Calculated properties

Mn4Fe2GeSi in P-4m2, at 4 GPa
functional: GGA-PBEsol
remark: doubtful
cell volume per atom: 10.7 Å^3/atom